Computed values

At the HSE06 level, the Mn<sub>B</sub> defect in boron nitride (F-43m) (charge 0, spin 2, about D2d symmetry, nucleus: B with 4 N at 1.56 Å, 3.62 Å from the atom with the most spin, mean of 6 alike) (remark: the ground state is unsure) shows a ¹¹B nuclear quadrupole coupling eQV_zz/h of -0.04 MHz and a Voronoi atomic spin population ρ of 0.000 electrons.